DFT results

amorphous InGaZnO4, O atom (bonded to 1 In and 3 Zn; 2.98 Å from the defect) at an O vacancy (charge +2; the missing O was bonded to 1 Ga and 2 Zn; nearest metals Zn at 2.0 Å, Zn at 2.0 Å, Ga at 2.6 Å, Ga at 2.9 Å and In at 3.7 Å); r²SCAN (remark: such values missed their lab check; a learned potential made the glass; includes a lasting rearrangement of the glass); nuclear quadrupole coupling constant C_Q of ¹⁷O -3.05 MHz; asymmetry parameter η of the electric field gradient tensor 0.38